[PBEsol + Landauer transport] the (112)[1-10] symmetric tilt grain boundary in C11b WSi2 (remark: the same calculation in r2SCAN missed its lab check on pure metals' clean boundaries; sensitive to the cell, as the crystal has few channels): specific resistance = 10.1 fΩ m², mean electron reflection probability = 61.6 %, Landauer conductance per area = 0.06090 ×10¹⁵ S/m²
[PBEsol + Landauer transport] Σ37 (43-70)[0001] symmetric tilt grain boundary in hcp Ru (remark: the same calculation in r2SCAN missed its lab check; may depend on the cell's size; the boundary changed form in its last relaxation): specific resistance = 0.305 fΩ m², mean electron reflection probability = 30.9 %, Landauer conductance per area = 1.014 ×10¹⁵ S/m²
[PBEsol + Landauer transport] the bcc Mo(110) / 35.6 O atoms per nm² / bcc Mo(110) junction, listed from the bottom up, close-packed rows parallel (remark: the same calculation in r2SCAN missed its lab check on sharp joins of pure metals; an idealized interface; a lower structure may exist): specific resistance = 8.54 fΩ m², mean electron reflection probability = 91.1 %, Landauer conductance per area = 0.1066 ×10¹⁵ S/m²
[PBEsol + Landauer transport] asymmetric 35.4° Σ27 (1 -4 1)/(-11 -4 5) CSL boundary containing Ni in place of Al in CsCl-type NiAl, most favorable arrangement found at an antisite density of 3.83 nm⁻² (remark: the same calculation in r2SCAN missed its lab check on pure metals' clean boundaries): specific resistance = 0.805 fΩ m², mean electron reflection probability (incident from the (1 -4 1) grain) = 44.4 %, mean electron reflection probability (incident from the (-11 -4 5) grain) = 45.8 %, Landauer conductance per area = 0.5599 ×10¹⁵ S/m²
[PBEsol + Landauer transport] asymmetric 41.0° grain boundary (1 -11 7)/(3 -3 1) (Σ57) in CsCl-type RuAl (remark: the same calculation in r2SCAN missed its lab check on pure metals' clean boundaries; a form of nearly equal energy has another resistance): specific resistance = 1.28 fΩ m², mean electron reflection probability (incident from the (1 -11 7) grain) = 63.4 %, mean electron reflection probability (incident from the (3 -3 1) grain) = 64.0 %, Landauer conductance per area = 0.4962 ×10¹⁵ S/m²
[PBEsol + Landauer transport] Σ7 (321)[-111] symmetric tilt grain boundary in L12 Al3Sc (remark: the same calculation in r2SCAN missed its lab check on pure metals' clean boundaries): specific resistance = 1.83 fΩ m², mean electron reflection probability = 50.9 %, Landauer conductance per area = 0.2784 ×10¹⁵ S/m²
[PBEsol + Landauer transport] junction formed by inserting 4 atomic layers of hexagonal close-packed titanium (0001) between two (110) faces of body-centered cubic tungsten, bottom layer first, 15, 14 and 15 surface cells matched in that order, strain at most 1.3%, close-packed rows parallel (remark: the same calculation in r2SCAN missed its lab check on sharp joins of pure metals; an idealized interface): specific resistance = 2.99 fΩ m², mean electron reflection probability = 72.7 %, Landauer conductance per area = 0.2433 ×10¹⁵ S/m²
[LAK + Landauer transport] the Σ19 (331)[1-10] symmetric tilt grain boundary in CsCl-type RhAl (remark: the same calculation in r2SCAN missed its lab check on pure metals' clean boundaries): specific resistance = 4.20 fΩ m², mean electron reflection probability = 62.9 %, Landauer conductance per area = 0.1498 ×10¹⁵ S/m²
[r2SCAN + Landauer transport] Σ29 (520)[001] symmetric tilt grain boundary in bcc W (remark: this method missed its lab check; may not be converged): specific resistance = 1.47 fΩ m², mean electron reflection probability = 55.9 %, Landauer conductance per area = 0.3813 ×10¹⁵ S/m²
[LAK + Landauer transport] interface between bcc W(110) and C49-type ZrSi2(001), lower crystal first, 12:3 ratio of surface cells, max. strain 2.2%, 17° between close-packed directions of adjacent crystals (remark: the same calculation in r2SCAN missed its lab check on sharp joins of pure metals; an idealized interface; may not be converged): specific resistance = 3.91 fΩ m², mean electron reflection probability (incident from the lower W) = 76.2 %, mean electron reflection probability (incident from the upper ZrSi2) = 55.8 %, Landauer conductance per area = 0.1687 ×10¹⁵ S/m²
[r2SCAN + Landauer transport] fcc Cu(111) / 7 atomic planes of N-terminated WC-type TaN(0001) / fcc Cu(111) junction, layers named in order from the bottom, domain matching 4:3:4 in surface cells, strain within 0.4%, close-packed rows offset in azimuth by 30° then 30° relative to the preceding layer, one lead twinned relative to the other (remark: this method missed its lab check on sharp joins of pure metals; an idealized interface): specific resistance = 5.81 fΩ m², mean electron reflection probability = 86.7 %, Landauer conductance per area = 0.1492 ×10¹⁵ S/m²
[PBEsol + spin-orbit coupling + Landauer transport] face-centred cubic Ir(001) / N / face-centred cubic Ir(001) stack with N at 6.8 × 10¹⁴ cm⁻², bottom-to-top order, close-packed directions parallel (remark: the same calculation in r2SCAN missed its lab check on sharp joins of pure metals; an idealized interface): specific resistance = 0.585 fΩ m², mean electron reflection probability = 53.1 %, Landauer conductance per area = 0.9087 ×10¹⁵ S/m²